Compound & Space group & Case & Functional & Remark & Result \\
\hline
Ru(chd)(CO)3 adsorbed on Ru/Si-terminated CsCl-type RuSi(110) & - & chd: 1,3-cyclohexadiene & detailed balance with unit sticking on optB88-vdW//rev-vdW-DF2 & the same calculation in rev-vdW-DF2 missed its lab check on binding energies & log10 k_des (s⁻¹) at 200 °C 0.1; log10 k_des (s⁻¹) at 300 °C 3.4; log10 k_des (s⁻¹) at 400 °C 5.6 \\
Nb4N3 & I4/mmm & Re on Nb's site, the lowest of the inequivalent sites, rich limits set by the pure elements or spontaneous vacancies, ignoring other compounds & RPBE on r²SCAN geometries & not checked against measurements & heat of solution of bulk rhenium at the Nb-rich limit 2.01 eV; heat of solution of bulk rhenium at the N-rich limit 0.64 eV \\
amorphous HfAl2O5 & - & one N2 molecule, at one cell's bottleneck, in a ring of 4 Al, 2 Hf and 6 O atoms, centred 1.58 Å from the nearest atom of the undisturbed glass, closest contact N to O 2.06 Å & rev-vdW-DF2 on r²SCAN+rVV10 geometries & not checked against measurements; a learned potential made the glass; bonds of the glass change; for the intact gas, which may also react with the glass; the gas is partly an ion, which semilocal DFT favours; one of the path's saddles is unconfirmed, so the barrier may be too low; a lower path may be missing & activation energy of permeability (peak of the lowest-barrier path across the glass, gas-phase reference) 5.59 eV; bottleneck energy of the easiest diffusion path through the glass, relative to the most stable site 3.64 eV \\
corundum (Al2O3) & - & complex of a Ga dopant on an Al site and a Ge dopant on an Al site, charge 0, spin 1/2, about C3 symmetry, nucleus: O with 3 Al at 1.83 to 1.96 Å and 1 Ge at 1.97 Å, 1.97 Å from the atom with the most spin, mean of 3 alike & HSE06 & this charge is never the stable one & isotropic ¹⁷O hyperfine constant A_iso -134 MHz; ¹⁷O anisotropic HFCC A_aniso (A∥ = A_iso + 2A_aniso) -20.0 MHz; quadrupolar coupling constant χ of oxygen-17 2.57 MHz; asymmetry parameter η 0.67; ∫(ρ↑ − ρ↓) dV over the atom's Voronoi cell 0.119 electrons; PAW-sphere s spin population of the atom 0.015 electrons \\